non-crystalline In-Zn oxide of metal composition In:Zn = 1:3, O atom (neighbours Zn at 1.91 Å (which has 4 O), Zn at 1.98 Å (4 O), Zn at 2.01 Å (4 O), Zn at 2.20 Å (4 O); 2.67 Å from the defect) at interstitial H (charge -1; as H on metal; nearest metals Zn at 1.6 Å, Zn at 2.4 Å, Zn at 2.4 Å, Zn at 2.7 Å and Zn at 3.2 Å) by r2SCAN ΔSCF (remark: not checked against measurements; a learned potential made the glass; usually not the lowest form at this charge; includes a lasting rearrangement of the glass; without the cell's charged background, about 0.2 eV higher per unit of positive charge) => ΔBE(O 1s) relative to the O mean in the defect-free film -0.21 eV
Al2O3 film on the GaN(0001) substrate, O atom (bonded to 3 Al at 1.84 to 1.95 Å; 2.7 Å from the defect's centre; 3.2 Å into the amorphous Al2O3 from the interface at the Ga face (0001) of GaN) at an O vacancy (charge +2; 1.1 Å into the amorphous Al2O3 from the interface at the Ga face (0001) of GaN) in a stack by PBEsol ΔSCF on HSE06 geometries (remark: atoms' shifts narrowly missed their lab check; one small model of the interface; the glass has partly ordered; includes a wider rearrangement of the stack) => oxygen 1s binding energy minus its average over the interior of the amorphous Al2O3 lacking the defect 0.15 eV, initial-state component of the O 1s binding-energy shift, referenced to the average peak position inside the pristine a-Al2O3 0.44 eV, screening contribution to the O 1s binding-energy shift with respect to the average inside the a-Al2O3 without the defect -0.29 eV
HfO2/SiO2/(001) Si heterostructure, O atom (bonded to 2 Si at 1.61 to 1.65 Å with an angle of 135°; 2.6 Å from the defect's centre; 0.6 Å into the Si from the Si/SiO2 interface at the channel's upper face) at interstitial O (charge 0; 1.4 Å into the amorphous SiO2 from the Si/SiO2 interface at the channel's upper face) in a stack by PBEsol ΔSCF on HSE06 geometries (remark: atoms' shifts narrowly missed their lab check; one small model of the interface; atoms move off their sites; includes this model's interface dipole) => O 1s XPS chemical shift from the mean line inside the amorphous SiO2 on the top face of the channel in the defect-free stack -1.03 eV, initial-state (ground-state) contribution to the O 1s CLS vs. the mean line in defect-free amorphous SiO2 on the upper face of the channel -0.08 eV, relaxation (final-state) component of the O 1s BE shift with respect to the mean line in the undefected amorphous SiO2 on the channel's upper face -0.95 eV
SiO2 on 3C-SiC(001), O atom (bonded to 1 H at 0.96 Å and 1 Si at 1.61 Å with an angle of 120°; 3.5 Å into the amorphous SiO2 from the interface) in a stack by PBEsol ΔSCF on HSE06 geometries (remark: atoms' shifts narrowly missed their lab check; one small model of the interface) => O 1s chemical shift from the average binding energy in the bulk-like region of the amorphous SiO2 0.18 eV, initial-state contribution to the O 1s core-level shift relative to the mean line inside the amorphous SiO2 -0.31 eV, final-state screening component of the O 1s XPS shift from the mean line in the bulk-like region of the amorphous SiO2 0.49 eV
non-crystalline In-Zn oxide of metal composition In:Zn = 1:1, O atom (neighbours Zn at 1.87 Å (which has 3 O), Zn at 1.94 Å (4 O), Zn at 2.03 Å (4 O), Zn at 2.14 Å (4 O); 2.28 Å from the defect) at an O vacancy (charge +2; the missing O was bonded to 1 In and 2 Zn; nearest metals Zn at 2.1 Å, Zn at 2.1 Å, In at 2.5 Å, In at 3.4 Å and Zn at 3.5 Å) by LAK ΔSCF on r2SCAN geometries (remark: not checked against measurements; a learned potential made the glass; without the cell's charged background, about 0.2 eV higher per unit of positive charge) => ΔBE(O 1s) relative to the O mean in the defect-free film 0.60 eV
magnesium oxide (MgO) (Fm-3m), platinum incorporated on the magnesium sublattice (Pt_Mg), charge +2, atom: O with 1 Pt at 2.05 Å and 5 Mg at 2.14 to 2.23 Å, 2.0 Å from the defect by PBEsol ΔSCF on r2SCAN geometries (remark: such values missed their lab check; less sure, as charge may have moved towards the hole) => ΔBE(O 1s) vs. defect-free bulk 1.66 eV
alpha-Al2O3 (R-3c), Hf on Al's site next to interstitial O, charge -1, atom: O with 2 Al at 1.79 to 1.83 Å, 1 Hf at 1.99 Å and 2 O at 2.16 to 2.21 Å, 2.0 Å from the defect by PBEsol ΔSCF on r2SCAN geometries (remark: such values missed their lab check) => ΔBE(O 1s) vs. defect-free bulk -1.87 eV
monoclinic ZrO2 (P21/c), Ta on Zr's site next to a vacancy of O, charge +1, on the O site with 4 Zr at 2.15 to 2.27 Å, atom: O with 1 Ta at 1.94 Å and 2 Zr at 2.15 to 2.18 Å, 1.9 Å from the defect by HSE06 ΔSCF on r2SCAN geometries (remark: such values missed their lab check) => O 1s core-level shift relative to the same site in the perfect crystal 0.60 eV, O 1s core-level shift with respect to the site-averaged pristine bulk value 0.35 eV
amorphous In-Ga oxide (In:Ga = 3:1), O atom (of a hydroxyl; neighbours In at 2.20 Å (which has 5 O), In at 2.24 Å (6 O), In at 2.27 Å (6 O); H at 1.017 Å; 1.02 Å from the defect) at an O vacancy holding two H (charge +2; as one H on metal and a hydroxyl; the missing O was bonded to 4 In; nearest metals In at 2.2 Å, In at 2.2 Å, In at 2.2 Å, In at 2.7 Å and In at 3.8 Å) by LAK ΔSCF on r2SCAN geometries (remark: a learned potential made the glass; without the cell's charged background, about 0.2 eV higher per unit of positive charge) => ΔBE(O 1s) relative to the O mean in the defect-free film 1.26 eV
amorphous In-Ga-Zn-O (In:Ga:Zn = 1:3:6), O atom (neighbours Ga at 1.84 Å (which has 4 O), Zn at 1.91 Å (4 O), Zn at 1.96 Å (4 O); 3.57 Å from the defect) at an O vacancy holding one H (charge -1; as H on metal; the missing O was bonded to 2 Ga and 1 Zn; nearest metals Ga at 1.7 Å, Zn at 1.9 Å, Ga at 2.5 Å, Zn at 3.2 Å and Ga at 3.3 Å) by LAK ΔSCF on r2SCAN geometries (remark: not checked against measurements; a learned potential made the glass; it may ionize in a larger cell; metals trap two of the electrons, and in HSE06 such forms are almost never as stable as charge +1; without the cell's charged background, about 0.2 eV higher per unit of positive charge) => ΔBE(O 1s) relative to the O mean in the defect-free film -0.68 eV
a-Al2O3/β-Ga2O3(-201), O atom (bonded to 3 Al at 1.77 to 1.92 Å; 3.2 Å from the defect's centre; 3.2 Å into the amorphous Al2O3 from the interface) at an O vacancy with added H (charge +1; 0.9 Å into the amorphous Al2O3 from the interface) in a stack by PBEsol ΔSCF on HSE06 geometries (remark: atoms' shifts narrowly missed their lab check; one small model of the interface; the glass has partly ordered; includes this model's interface dipole) => EB shift of O 1s referenced to the mean line in β-Ga2O3 without the defect 0.53 eV, initial-state part of the O 1s shift (relative to the mean line inside the β-Ga2O3 without the defect) -0.27 eV, final-state (screening) part of the O 1s shift (relative to the mean line inside the β-Ga2O3 without the defect) 0.80 eV
hydrogen-passivated Si(100)-2×1 surface with a single H on every dimer atom, O atom (in NO; bonded to N) of reacted NO (inserted into a surface Si-Si bond), adsorbate coverage of 0.85 per nm² by r2SCAN ΔSCF on r2SCAN+rVV10 geometries (remark: not checked against measurements; other products may be lower; less sure, as electrons probably drifted into a level that the hole pulls down; about the mean of a spin-split line) => O 1s binding energy shift relative to O bonded to 2 H in gas-phase H2O -5.03 eV, final-state relaxation contribution to the O 1s chemical shift from oxygen bonded to 2 hydrogen atoms in the free H2O molecule -5.53 eV
amorphous In-Ga-Zn-O (In:Ga:Zn = 2:1:3), O atom (of those within 4 Å) whose 1s level changes most at an O vacancy holding one H (charge -1; with two electrons trapped on metals) by r2SCAN ΔSCF (remark: not checked against measurements; a learned potential made the glass; without the cell's charged background, about 0.2 eV higher per unit of positive charge; most sites may ionize in a larger cell; some sites aren't minima in HSE06; some sites include a lasting rearrangement of the glass; most sites are probably less stable than at charge +1) => O 1s core-level shift (CLS) averaged over 25 sites and referenced to the mean O binding energy in the defect-free film -0.33 eV, lowest of 25 site-resolved oxygen 1s binding-energy shifts, with the oxygen mean in the defect-free film taken as zero -1.12 eV, maximum ΔEB(O 1s) over 25 sites, referenced to the mean for O in the defect-free film 0.36 eV, O 1s XPS binding-energy shift from the element's average in the defect-free film (mean over the 3 sites with a bonding environment of 1 In, 1 Ga and 2 Zn) 0.20 eV, O 1s core-level binding energy shift relative to the O average in the defect-free film, averaged over the 5 sites bonded to 1 In and 2 Zn -0.68 eV
amorphous In-Ga-Zn-O (In:Ga:Zn = 1:3:2), O atom (neighbours Ga at 1.93 Å (which has 4 O), Zn at 2.02 Å (4 O), Zn at 2.02 Å (4 O), In at 2.11 Å (4 O); 3.98 Å from the defect) at an O vacancy (charge 0; the missing O was bonded to 1 In, 2 Ga and 1 Zn; nearest metals In at 1.6 Å, Ga at 2.0 Å, Zn at 2.1 Å, Ga at 2.2 Å and Zn at 3.6 Å) by HSE06 ΔSCF on r2SCAN geometries (remark: not checked against measurements; a learned potential made the glass) => ΔBE(O 1s) relative to the O mean in the defect-free film 0.28 eV
amorphous Al2O3 on an amorphous InGaZnO4 substrate, O atom (bonded to 1 S at 1.62 Å and 2 Al at 1.81 to 1.95 Å; bonded to the added S; 3.8 Å into the amorphous Al2O3 from the interface) at an O vacancy with added S (charge +4; 5.3 Å into the amorphous Al2O3 from the interface) in a stack by HSE06 ΔSCF (remark: atoms' shifts narrowly missed their lab check; one small model of the interface; includes a wider rearrangement of the stack; atoms move off their sites) => oxygen 1s binding energy minus its average over the interior of the amorphous Al2O3 lacking the defect 3.55 eV
HfO2/SiO2 on Si0.5Ge0.5(001) pseudomorphically strained to Si, O atom (bonded to 2 Si at 1.61 to 1.64 Å with an angle of 124°; 2.4 Å into the amorphous SiO2 from the SiO2/HfO2 interface nearest the channel's lower face) in a stack by PBEsol ΔSCF on HSE06 geometries (remark: atoms' shifts narrowly missed their lab check; one small model of the interface; the alloy is an ordered stand-in) => ΔEB(O 1s) relative to the average inside the amorphous SiO2 on the upper channel face -0.29 eV, O 1s initial-state shift with respect to the average binding energy in the interior of the amorphous SiO2 on top of the channel -0.29 eV, total minus initial-state O 1s core-level shift, both relative to the mean line inside the amorphous SiO2 on the channel's upper face 0.00 eV